Simulation summary

At the r²SCAN+SOC level, Rb$_2$Ba$_6$Sb$_5$HO (I4/mcm) shows a r2SCAN gap with the coupling of 1.08 eV.

According to r2SCAN, Ca$_3$Ce$_2$UN$_6$ (C2/m) has an electrons per atom (filled shells, U 5f) of 2.6, a band centre from the Fermi level (filled shells, U 5f) of -1.77 eV, an electrons per atom (filled shells, N 2p) of 4.1 and a band centre from the Fermi level (filled shells, N 2p) of -2.86 eV.